{"compound": "ScCuSn intermetallic", "space_group": "P6₃mc", "method": "PET-OMAD-S (machine-learned potential)", "remark": "without LO-TO splitting", "highest phonon wavenumber at q = 0 (without LO–TO splitting) [cm-1]": 245}